Simulation summary

hydroxyl-terminated MgO(111) slab (13.1 bridging OH/nm²) that has adsorbed 8.7 HCl/nm², 0.92 nm² slab cell by r²SCAN+rVV10 (remark: a rebuilt layer, which a real surface needn't reach) -> pre-modification mean Bader charge of surface Mg that becomes bonded to 1 added Cl 1.75 e, mean Bader charge of surface Mg bonded to 1 added Cl, after modification 1.75 e, dbb(Mg–O), mean over intact back bonds, before modification, surface Mg bonded to 1 added Cl 2.067 Å, final mean length of surviving Mg–O back bonds at surface Mg coordinated by 1 added Cl 2.068 Å